First-principles data

hafnium disilicide (HfSi2) [Cmcm] was studied in r2SCAN (remark: not checked against measurements), where its unbound Schottky defect formation energy per f.u. equals 1.89 eV, its energy to form two complementary antisites, unbound and far apart equals 5.14 eV, its formation energy of an Hf Frenkel pair (isolated vacancy and interstitial) equals 7.00 eV and its formation energy of an Si Frenkel pair (isolated vacancy and interstitial) equals 4.17 eV. pseudomorphic Rh on Nb(100) was studied in r2SCAN+rVV10, where its ε = (a∥ − a0)/a0, with a0 from the film's own fcc (100) equals 23.0 % and its coherency strain relative to bcc (100) with the same volume per atom (tensile positive) equals 9.5 %. the gas-phase reaction Al(CH2CHCH2)I2 → Al(CH2CHCH)I + HI was studied in r2SCAN+rVV10//PBE0-D3(BJ) (remark: the same calculation in ωB97M-V missed its lab check on main-group barriers; the saddle lies below the separated products), where its enthalpy of activation at 298 K for a single step equals 213.5 kJ/mol. Within DD-PBE0 on HSE06 geometries, the complex formed by an O interstitial defect and a H interstitial defect in 4H-silicon carbide (4H polytype, charge 0, spin 1/2, about C1 symmetry, nucleus: O with 1 C at 1.41 Å and 2 Si at 1.73 to 1.87 Å, part of the defect, 1.87 Å from the atom with the most spin) (remark: this charge is never the stable one) is found to have an isotropic ¹⁷O hyperfine constant A_iso of -62.7 MHz, a ¹⁷O anisotropic hfi parameter (A∥ − a)/2 of -0.34 MHz, an electric quadrupole interaction constant eQV_zz/h of O-17 of 9.54 MHz and an integrated spin magnetization in the atom's Voronoi volume of 0.012 electrons. Within r2SCAN+rVV10, one Pt atom on free-standing monolayer h-BN with a Stone-Wales defect (where it lands from below) (remark: the atom heals the defect) is found to have a net atomic charge of Pt from Bader analysis of -0.10 e, a Hirshfeld magnetic moment of Pt of 0.00 μB, a total spin moment M_tot of 0 μB and a shortest Pt-N distance of 2.00 Å. An O atom (neighbours Zn at 1.96 Å (which has 4 O), Zn at 1.99 Å (4 O), In at 2.05 Å (5 O); 3.53 Å from the defect) at an O vacancy (charge 0; the missing O was bonded to 2 In and 1 Ga; nearest metals Ga at 1.5 Å, In at 1.8 Å, Zn at 3.2 Å, In at 3.3 Å and Zn at 3.4 Å) in a-InGaZnO (In:Ga:Zn = 5:1:6) was studied in r2SCAN with half a core hole (remark: such values missed their lab check; a learned potential made the glass; includes a lasting rearrangement of the glass), where its E_onset(with defect) − E_onset(without defect) for the same atom's O K-edge absorption equals 0.37 eV and its defect-induced shift of the same atom's O K-edge absorption centroid equals 0.09 eV. Si(nPr)(OMe)3 adsorbed on amorphous SiO2 with 4.1 F per nm² (coverage 0.69 per nm², intact) was studied in r2SCAN+rVV10 (remark: one small patch, and a learned potential made the glass; the surface is metastable, as it has a lower form), where its d_min(O_ads···Si_surf), nonbonded equals 3.17 Å and its maximum adsorption-induced Si–O bond length change equals 0.012 Å. Within r2SCAN, an O atom (bonded to 3 In and 1 Ga; to 2 In and 1 Ga without the defect; 2.60 Å from the defect) at an O vacancy (charge 0; the missing O was bonded to 1 In and 2 Ga; nearest metals In at 1.6 Å, Ga at 1.7 Å, Ga at 2.9 Å, In at 3.1 Å and Zn at 3.4 Å) in amorphous In-Ga-Zn oxide (In:Ga:Zn = 1:2:1) (remark: such values missed their lab check; a learned potential made the glass; includes a lasting rearrangement of the glass) is found to have a ¹⁷O C_Q of -2.02 MHz and an electric field gradient asymmetry parameter of 0.42.